Calculated properties

The point defect V_Ir[0] in Y2IrNi [No. 225] (32-atom supercell, referenced to the pure elements) was studied in r²SCAN, where its formation enthalpy equals 1.95 eV.